Simulation summary

When TlPdF6 (thallium palladium fluoride) in No. 2 is calculated with r²SCAN+rVV10, the total magnetic moment per atom is 0.0 μ_B/atom.
We ran DFT (r2SCAN) on GdGa3(BO3)4 in R32 (remark: the magnetic order is undecided) and found that its total magnetic moment per atom is 0.3 μ_B/atom.
When GeMg2N4Si in No. 31 is calculated with r²SCAN+rVV10, the total magnetic moment per atom is 0.0 μ_B/atom.
When BaPdSn in P21/c is calculated with DFT (r2SCAN), the total magnetic moment per atom is 0.0 μ_B/atom.
We ran DFT (r2SCAN) on YGe2 (yttrium germanide) in No. 63 and found that its total magnetic moment per atom is 0.0 μ_B/atom.
When Cu2Fe3S10 (copper iron sulfide) in No. 1 is calculated with DFT (r2SCAN) (remark: the magnetic order is undecided), the total magnetic moment per atom is 0.1 μ_B/atom.
When Zr4Ta2C5 (zirconium tantalum carbide) in No. 12 is calculated with DFT (r2SCAN), the total magnetic moment per atom is 0.0 μ_B/atom.
We ran r²SCAN+U on CaHoV2O6 in Pc (remark: 4f moments left out) and found that its total magnetic moment per atom is 0.3 μ_B/atom.
When YZr2N3 (yttrium zirconium nitride) in No. 139 is calculated with DFT (r2SCAN), the total magnetic moment per atom is 0.0 μ_B/atom.
We ran DFT (r2SCAN) on KEuMo2O8 (potassium europium molybdenum oxide) in No. 2 (remark: the magnetic order is undecided) and found that its total magnetic moment per atom is 0.5 μ_B/atom.
When Fe4Ta2O9 in Cc is calculated with r²SCAN+U, the total magnetic moment per atom is 0.0 μ_B/atom.
We ran r²SCAN+rVV10 on BeGeP2 in No. 122 and found that its total magnetic moment per atom is 0.0 μ_B/atom.
We ran hybrid DFT (HSE06) on LaBiV2O8 in I-4m2 and found that its total magnetic moment per atom is 0.0 μ_B/atom.
When the Y-Rh-Cu compound Y3Rh2Cu in No. 164 is calculated with DFT (r2SCAN), the total magnetic moment per atom is 0.0 μ_B/atom.
We ran r²SCAN+rVV10 on In2S3 (indium sulfide) in No. 109 and found that its total magnetic moment per atom is 0.0 μ_B/atom.
We ran DFT (r2SCAN) on BaCa2O3 (barium calcium oxide) in No. 164 and found that its total magnetic moment per atom is 0.0 μ_B/atom.
When Ba2Cu2ThTe5 in C2/m is calculated with r²SCAN+rVV10, the total magnetic moment per atom is 0.0 μ_B/atom.
When CdMgSeTe in No. 160 is calculated with HSE06+D3, the total magnetic moment per atom is 0.0 μ_B/atom.
When BiMoO4 in P-1 is calculated with DFT (r2SCAN), the total magnetic moment per atom is 0.0 μ_B/atom.
We ran r²SCAN+rVV10 on antifluorite ORb2 in No. 225 and found that its total magnetic moment per atom is 0.0 μ_B/atom.
When Nb6Si5 (niobium silicide) in No. 72 is calculated with DFT (r2SCAN), the total magnetic moment per atom is 0.0 μ_B/atom.
When LaC (lanthanum carbide) in No. 139 is calculated with DFT (r2SCAN), the total magnetic moment per atom is 0.5 μ_B/atom.
We ran r²SCAN+U on Cr2O7P in No. 4 and found that its total magnetic moment per atom is 0.3 μ_B/atom.
We ran DFT (r2SCAN) on MgPd2Si (magnesium palladium silicide) in No. 225 and found that its total magnetic moment per atom is 0.0 μ_B/atom.
We ran DFT (r2SCAN) on Ca2ZrO4 (calcium zirconium oxide) in No. 61 and found that its total magnetic moment per atom is 0.0 μ_B/atom.
When CN4Sc5 in No. 87 is calculated with DFT (r2SCAN), the total magnetic moment per atom is 0.0 μ_B/atom.
When Bi12RuO20 (bismuth ruthenium oxide) in No. 197 is calculated with hybrid DFT (HSE06), the total magnetic moment per atom is 0.0 μ_B/atom.
We ran hybrid DFT (HSE06) on Al2SiTe in No. 122 and found that its total magnetic moment per atom is 0.0 μ_B/atom.
We ran optB86b-vdW on BiS2 (bismuth sulfide) in No. 12 and found that its total magnetic moment per atom is 0.0 μ_B/atom.
We ran r²SCAN+rVV10 on As3Pd4Se5 in No. 146 and found that its total magnetic moment per atom is 0.0 μ_B/atom.
We ran DFT (r2SCAN) on the Mn-Fe-Sn compound MnFeSn in No. 164 and found that its total magnetic moment per atom is 0.0 μ_B/atom.
We ran r²SCAN+rVV10 on LiCrBr4 (lithium chromium bromide) in No. 13 (remark: the magnetic order is undecided) and found that its total magnetic moment per atom is 0.5 μ_B/atom.